Computed values

Q: What does RPBE give for Co adatom on Ni(2 ML)/Co(0001), pseudomorphic (remark: the added element's arrangement is assumed)?
A: The distance to the nearest Ni atom (at its lowest site) is 2.27 Å, the height above the clean surface's outermost atom (at its lowest site) is 1.72 Å, the Bader charge (at its lowest site) is 0.19 e, the magnitude of its Hirshfeld spin moment (at its lowest site) is 2.22 μB and the energy in the hcp hollow less that in the fcc hollow is -0.037 eV.